Compound; Case; Theory; Interatomic distance d_Cl–W from the defect Cl, averaged over 3 adjacent W atoms [angstrom]
2H-WSe2; complex formed by a vacancy on the Se sublattice and Cl replacing Se, C_3v-symmetric center with charge +1, 2H host at measured lattice parameters; PBEsol; 2.407